DFT results

Formula & Symmetry & System & Theory & Remark & Result \\
\hline
Ni$_{6}$Cu$_{5}$Al & Immm, #71 & - & GGA-PBEsol & - & mean density of states in a window of roughly ±0.4 eV centred on E$_{F}$ 1.095 states/eV per atom \\
NbW$_{2}$Mo$_{8}$ & C2/m, #12 & - & LDA & - & mean density of states in a window of roughly ±0.4 eV centred on E$_{F}$ 0.564 states/eV per atom \\
Ba$_{5}$YC$_{6}$ & C2/m, #12 & - & v2-sregTM & - & mean density of states in a window of roughly ±0.4 eV centred on E$_{F}$ 1.167 states/eV per atom \\
Cs$_{2}$LiFeC$_{6}$N$_{6}$ & Fm$\bar{3}$m, #225 & - & GGA-PBEsol & - & mean density of states in a window of roughly ±0.4 eV centred on E$_{F}$ 0.260 states/eV per atom; spin polarization P close to the Fermi level -91.90 %; largest on-site spin moment 0.866 μ_B \\
LiMnIrO$_{6}$ & P$\bar{3}$1m, #162 & - & vdW-DF2 & doubtful: the average over energy may be far from the value at the Fermi level itself, and can even change the other way & mean density of states in a window of roughly ±0.4 eV centred on E$_{F}$ 0.609 states/eV per atom \\
Sn$_{3}$CoNi$_{12}$ & P4/mmm, #123 & - & GGA-PBEsol & - & mean density of states in a window of roughly ±0.4 eV centred on E$_{F}$ 0.953 states/eV per atom; spin polarization P close to the Fermi level -36.29 %; largest on-site spin moment 1.888 μ_B \\
VNiSi & Pnma, #62 & -2% biaxial strain in the (010) plane & BLYP & - & mean density of states in a window of roughly ±0.4 eV centred on E$_{F}$ 0.815 states/eV per atom \\
Sr$_{5}$Pt$_{2}$Sn & I4/mcm, #140 & - & r²SCAN & - & mean density of states in a window of roughly ±0.4 eV centred on E$_{F}$ 0.542 states/eV per atom; isotropic shear modulus μ (Hill approximation) 16.82 GPa; Young's modulus (Voigt–Reuss–Hill average) 43.56 GPa; C11 55.69 GPa; C12 32.09 GPa; C13 24.42 GPa \\
Hf$_{6}$GeAs$_{2}$ & P$\bar{6}$2m, #189 & P-62m order with 50% unlike pairs & MVS & - & mean density of states in a window of roughly ±0.4 eV centred on E$_{F}$ 0.319 states/eV per atom \\
Cu$_{4}$Ag$_{2}$PdIn$_{3}$Sn$_{2}$ & Pm, #6 & - & GAM & - & mean density of states in a window of roughly ±0.4 eV centred on E$_{F}$ 0.351 states/eV per atom \\
NbV$_{2}$S$_{2}$Se$_{4}$ & P3m1, #156 & spins ferromagnetic & HLE17 & - & mean density of states in a window of roughly ±0.4 eV centred on E$_{F}$ 0.250 states/eV per atom; spin polarization P close to the Fermi level 79.78 %; largest on-site spin moment 1.634 μ_B \\
Hf$_{3}$V$_{2}$Se$_{9}$Te & P3m1, #156 & - & r²SCAN & - & mean density of states in a window of roughly ±0.4 eV centred on E$_{F}$ 0.323 states/eV per atom; spin polarization P close to the Fermi level 69.32 %; largest on-site spin moment 1.487 μ_B \\
BaSr$_{3}$Ce$_{2}$O$_{6}$ & C2, #5 & - & GGA-PBEsol & doubtful & mean density of states in a window of roughly ±0.4 eV centred on E$_{F}$ 1.148 states/eV per atom \\
C$_{26}$H$_{12}$Cl$_{4}$GaS$_{14}$ & P2$_{1}$/m, #11 & - & PBEsol+D3(BJ) & doubtful: the average over energy may be far from the value at the Fermi level itself, and can even change the other way & mean density of states in a window of roughly ±0.4 eV centred on E$_{F}$ 0.057 states/eV per atom \\
Y$_{3}$Sc$_{3}$AsS$_{5}$ & Cm, #8 & - & LDA & - & mean density of states in a window of roughly ±0.4 eV centred on E$_{F}$ 0.467 states/eV per atom \\
TiNiCo$_{6}$ & P4/mmm, #123 & P4/mmm order with 67% unlike pairs & GGA-PBEsol & - & mean density of states in a window of roughly ±0.4 eV centred on E$_{F}$ 1.201 states/eV per atom; spin polarization P close to the Fermi level -55.51 %; largest on-site spin moment 1.337 μ_B; E$_{MAE}$ (easy axis > 0) 0.003 meV/atom; MAE per unit volume (positive for easy-axis anisotropy) 0.042 MJ/m³; orbital contribution to the magnetic moment of the most magnetic element 0.062 μ_B \\